Computed values

At the DFT (LDA) level, ordered Hf$_{0.25}$Ti$_{0.75}$O$_{2}$ (space group C222) (under uniaxial strain of +2.4% in the [010] direction) shows a longest Ti–neighbour distance in the first coordination sphere of 2.059 Å and a mean lateral strain ε$_{lat}$ of -0.715 %.